La₂SbO₂ in I4/mmm, (101) surface plane, 11.5 Å thick film | DFT (PBEsol) | density of states within about 0.2 eV of the Fermi level 0.103 states/eV per atom
Ta₄AlC₃ MAX phase | mBEEF | density of states within about 0.4 eV of the Fermi level 0.300 states/eV per atom
Pt₃Pd₅ in R3̄m | HISS | density of states within about 0.4 eV of the Fermi level 1.104 states/eV per atom
Au₁₂Ge in Im3̄ | HSE06 hybrid DFT | density of states within about 0.4 eV of the Fermi level 0.278 states/eV per atom
LiInSe2 in R-3m, (10-10) surface, 9.0 Å film | DFT-LDA | work function 5.54 eV
Au₃Ag₄ in Immm | r2SCAN meta-GGA | density of states within about 0.2 eV of the Fermi level 0.250 states/eV per atom
Y₃AsS₂ in P3̄m1 | PET-OMAD-S (machine-learned potential) | elastic constant C44 72.41 GPa | Poisson's ratio (Hill average) 0.283 | longitudinal speed of sound in a polycrystal 5.347 km/s | transverse speed of sound in a polycrystal 2.940 km/s | elastic Debye temperature 351.4 K
CdHgSeTe in Pmc2₁, (010) surface plane, 7.7 Å thick film | r2SCAN meta-GGA | ionization potential 5.24 eV